Computed values

According to DFT (r2SCAN), triclinic Na4Sn4(C2O4)3F6 (#2) has a magnetic moment per atom of 0.00 μ_B/atom. At the optB86b-vdW level, Te3I2 (C2/m) shows a magnetic moment per atom of 0.00 μ_B/atom. According to DFT (r2SCAN), cubic perovskite KMgF3 has a magnetic moment per atom of 0.00 μ_B/atom. At the DFT (r2SCAN) level, hexagonal CaNb2B6 (#191) shows a magnetic moment per atom of 0.00 μ_B/atom. According to HSE06+D3, trigonal K2GeTeO6 (#163) has a magnetic moment per atom of 0.00 μ_B/atom. At the DFT (r2SCAN) level, rhombohedral BaCdTi2O6 (#146) shows a magnetic moment per atom of 0.00 μ_B/atom. At the optB86b-vdW level, orthorhombic SrH2 shows a magnetic moment per atom of 0.00 μ_B/atom. According to r²SCAN+rVV10, orthorhombic AlOBr (#45) has a magnetic moment per atom of 0.00 μ_B/atom. At the DFT (r2SCAN) level, hexagonal LaNiAsN (#187) (remark: the magnetic order is undecided) shows a magnetic moment per atom of 0.20 μ_B/atom. According to DFT (r2SCAN), trigonal K3MgIrH6 (#149) has a magnetic moment per atom of 0.00 μ_B/atom. At the DFT (PBEsol) level, LaN2 (Immm) shows a magnetic moment per atom of 0.00 μ_B/atom. At the r²SCAN+rVV10 level, monoclinic Cs2TeS3 (#14) shows a magnetic moment per atom of 0.00 μ_B/atom. According to r²SCAN+rVV10, ScI3Cl2 (C2/c) has a magnetic moment per atom of 0.00 μ_B/atom. At the r²SCAN+rVV10 level, cubic Ba4PdHg3 (#229) shows a magnetic moment per atom of 0.00 μ_B/atom. At the HSE06+D3 level, matlockite-type PbBrF shows a magnetic moment per atom of 0.00 μ_B/atom. According to DFT (r2SCAN), monoclinic Cs2NbO3F (#8) has a magnetic moment per atom of 0.00 μ_B/atom. At the hybrid DFT (HSE06) level, orthorhombic KCuSnSe3 (#17) shows a magnetic moment per atom of 0.00 μ_B/atom. According to DFT (r2SCAN), CaY4Co2 (P-3m1) has a magnetic moment per atom of 0.59 μ_B/atom. At the DFT (r2SCAN) level, tetragonal ScTi3N4 (#139) shows a magnetic moment per atom of 0.00 μ_B/atom. At the rev-vdW-DF2 level, monoclinic Sn2SF2 (#12) shows a magnetic moment per atom of 0.00 μ_B/atom. According to DFT (r2SCAN), rhombohedral Li6CaMg2O6 (#148) has a magnetic moment per atom of 0.00 μ_B/atom. According to r²SCAN+rVV10, tetragonal KAlTe2 (#140) has a magnetic moment per atom of 0.00 μ_B/atom. According to r²SCAN+rVV10, tetragonal MgGaAlSe4 (#82) has a magnetic moment per atom of 0.00 μ_B/atom. According to DFT (r2SCAN), Ca4OI6 (P63mc) has a magnetic moment per atom of 0.00 μ_B/atom. According to DFT (r2SCAN), monoclinic Sr(PF6)F (#14) has a magnetic moment per atom of 0.00 μ_B/atom. According to HSE06+D3, Lu2CBr2 (R-3m) has a magnetic moment per atom of 0.00 μ_B/atom. According to DFT (r2SCAN), hexagonal LiMgSi (#189) has a magnetic moment per atom of 0.00 μ_B/atom. According to vdW-DF-cx, 3R-ZrCl2 (R3m) has a magnetic moment per atom of 0.00 μ_B/atom. At the DFT (PBE) level, rhombohedral CsRhS2 (#160) shows a magnetic moment per atom of 0.00 μ_B/atom. At the r²SCAN+rVV10 level, rhombohedral Ac2CCl2 (#166) shows a magnetic moment per atom of 0.00 μ_B/atom. At the DFT (r2SCAN) level, monoclinic Na2Ti2O5 (#12) shows a magnetic moment per atom of 0.00 μ_B/atom. At the DFT (r2SCAN) level, monoclinic Zn2NiGeO5 (#8) (remark: the magnetic order is undecided) shows a magnetic moment per atom of 0.22 μ_B/atom.